According to r2SCAN+rVV10, calcium yttrium hafnium selenide (CaY2HfSe6) in C2/m has a density of 5.31 g/cm3 and a cohesive energy of 5.37 eV per atom.
At the r2SCAN+D4 level, Bi4AuTe3 in R-3m shows a density of 9.14 g/cm3 and a density of states at the Fermi energy of 0.294 per eV per atom.
As measured, HgCrO4 (monoclinic) has a density of 6.06 g/cm³ (298 K). At the r2SCAN+U level, β-HgCrO4 shows a density of 5.84 g/cm3 and a ΔE vs. competing phases of -9 meV per atom.
At the DFT-r2SCAN level, the Ni-Au-Ga compound NiAu2Ga6 in P-3m1 shows a density of 9.20 g/cm3, a ΔE vs. competing phases of 17 meV per atom, a cohesive energy of 3.41 eV per atom and a density of states at the Fermi energy of 0.30 per eV per atom.
According to DFT (LDA), the Li-Ir-Pt compound LiIr2Pt2 in P-3m1 has a density of 18.80 g/cm3, a ΔE vs. competing phases of 112 meV per atom and a density of states at the Fermi energy of 0.78 per eV per atom.
At the DFT-r2SCAN level, potassium zinc telluride (K2ZnTe2) in Ibam shows a density of 3.71 g/cm3, a ΔE vs. competing phases of -51 meV per atom and a cohesive energy of 2.59 eV per atom.
At the DFT-r2SCAN level, barium rhodium oxide (Ba3Rh2O9) in R-3c shows a density of 6.31 g/cm3, a ΔE vs. competing phases of -16 meV per atom and a cohesive energy of 4.84 eV per atom.
According to DFT-r2SCAN, the Ca-Sc-Pt compound CaSc8Pt10 in I4/m has a density of 10.86 g/cm3, a ΔE vs. competing phases of 53 meV per atom, a cohesive energy of 6.02 eV per atom and a density of states at the Fermi energy of 0.53 per eV per atom.
According to DFT-r2SCAN, indium vanadium oxide (InV3O9) in C2/c has a density of 3.14 g/cm3, a ΔE vs. competing phases of 2 meV per atom and a cohesive energy of 5.61 eV per atom.
According to DFT-r2SCAN, Zn3PCl2F in Pm has a density of 3.54 g/cm3, a ΔE vs. competing phases of 54 meV per atom and a cohesive energy of 2.81 eV per atom.
At the DFT-r2SCAN level, Mn5Co2N in Cmmm shows a density of 7.09 g/cm3, a ΔE vs. competing phases of 49 meV per atom, a cohesive energy of 4.08 eV per atom and a density of states at the Fermi energy of 0.39 per eV per atom.
At the DFT-r2SCAN level, Co8Ni8Ga16H in I4mm (no spin) shows a density of 9.01 g/cm3, a cohesive energy of 3.91 eV per atom and a density of states at the Fermi energy of 0.77 per eV per atom.
At the DFT-r2SCAN level, VNi2Bi in I4/mmm shows a density of 8.89 g/cm3, a cohesive energy of 4.11 eV per atom and a density of states at the Fermi energy of 0.668 per eV per atom.
At the DFT-r2SCAN level, barium lanthanum zinc sulfide (Ba2La3ZnS4) in I4/mmm shows a density of 5.01 g/cm3, a ΔE vs. competing phases of 103 meV per atom, a cohesive energy of 4.82 eV per atom and a density of states at the Fermi energy of 0.50 per eV per atom.
According to r2SCAN+rVV10, magnesium hafnium titanium nitride (Mg4HfTi3N8) in P2/m has a density of 5.47 g/cm3, a ΔE vs. competing phases of 19 meV per atom and a cohesive energy of 5.83 eV per atom.
At the DFT-r2SCAN level, ZnBe3Se4 in I-42m shows a density of 4.58 g/cm3, a ΔE vs. competing phases of 14 meV per atom and a cohesive energy of 3.78 eV per atom.
When ZrW2O8 (cubic, ordered, P213) is measured, the density is 5.0345 g/cm³ (0.3 K). At the r2SCAN+rVV10 level, zirconium tungsten oxide (ZrW2O8) in P-1 shows a density of 6.99 g/cm3, a ΔE vs. competing phases of 96 meV per atom and a cohesive energy of 6.78 eV per atom.
At the rev-vdW-DF2 level, cobalt zinc gallium germanide (Co2ZnGa4Ge) in Pm shows a density of 7.15 g/cm3, a ΔE vs. competing phases of 21 meV per atom and a density of states at the Fermi energy of 0.29 per eV per atom.
At the r2SCAN+rVV10 level, yttrium bismuth scandium oxide (YBi2ScO8) in C2 shows a density of 7.57 g/cm3, a ΔE vs. competing phases of 43 meV per atom and a cohesive energy of 5.25 eV per atom.
According to DFT-r2SCAN, Cd15PdTe15 in Pmn21 has a density of 5.78 g/cm3, a ΔE vs. competing phases of 33 meV per atom and a cohesive energy of 2.28 eV per atom.
According to r2SCAN+rVV10, CuSbAs2 in I-42d has a density of 5.83 g/cm3, a ΔE vs. competing phases of 65 meV per atom, a cohesive energy of 3.20 eV per atom and a density of states at the Fermi energy of 0.09 per eV per atom.
When AlO(OH) (diaspore, Pnma) is measured, the density is 3.4 g/cm³. According to DFT-r2SCAN, AlO(OH) in Pnma has a density of 3.32 g/cm3, a ΔE vs. competing phases of 37 meV per atom and a cohesive energy of 5.36 eV per atom.
According to r2SCAN+rVV10, copper zinc gallium telluride (CuZn2GaTe4) in I-42m has a density of 5.83 g/cm3, a ΔE vs. competing phases of 5 meV per atom and a cohesive energy of 2.97 eV per atom.
According to r2SCAN+rVV10, KBa6MgBi3Te3 in R3 has a density of 5.45 g/cm3 and a cohesive energy of 3.67 eV per atom.